DFT results

formula  symmetry  case  theory  result
Ag2InGaTe4  I-42m  -  HSE06 + SOC  undoped conductivity over relaxation time (a, 300 K) 0.00014 ×10¹⁸ per Ω m s; undoped conductivity over relaxation time (a, 600 K) 0.030 ×10¹⁸ per Ω m s; undoped conductivity over relaxation time (a, 900 K) 0.25 ×10¹⁸ per Ω m s; undoped conductivity over relaxation time (c, 300 K) 0.00011 ×10¹⁸ per Ω m s; undoped conductivity over relaxation time (c, 600 K) 0.024 ×10¹⁸ per Ω m s; undoped conductivity over relaxation time (c, 900 K) 0.20 ×10¹⁸ per Ω m s
rhombohedral bismuth nickel oxide  R3  -  r²SCAN+U  mean phonon frequency (Bi) 125 cm-1; mean phonon frequency (Ni) 217 cm-1; mean phonon frequency (O) 385 cm-1
rhombohedral Ca2 Ni1 O6 Ti1  R-3  -  r²SCAN+U  rms displacement at 298 K (O, c) 0.095 Å; rms displacement at 298 K (O, perpendicular to c) 0.082 Å
orthorhombic manganese monouranate  Imma  at 600 K  r²SCAN+U  frequency below which heat is carried (50%) 72 cm-1; frequency below which heat is carried (90%) 414 cm-1
monoclinic Cd1 Cu2 S2 Se2 Si1  C2  holes  HSE06 + SOC  highest power factor over relaxation time (300 K) 19 ×10¹⁰ W/(m K² s); highest power factor over relaxation time (600 K) 55 ×10¹⁰ W/(m K² s); highest power factor over relaxation time (900 K) 83 ×10¹⁰ W/(m K² s)
Sr3Ga4O9  P-1  at 300 K  DFT (r2SCAN)  frequency below which heat is carried (50%) 41 cm-1; frequency below which heat is carried (90%) 150 cm-1
tetragonal ordered In0.5Ga0.5As  I-42d  -  r²SCAN+rVV10 and r²SCAN  largest shear thickness coupling k2 0.2 %; largest clamped film e31f 0.13 C/m²; largest harvesting figure 0.1 GPa
cubic ordered Mg0.25Cd0.75Te  P-43m  -  DFT (r2SCAN)  band gap's slope at 300 K -0.44 meV/K; band gap's zero point shift -59 meV; band gap's shift at 300 K -162 meV; band gap's change from 0 to 300 K -103 meV; mean electronic permittivity 6.70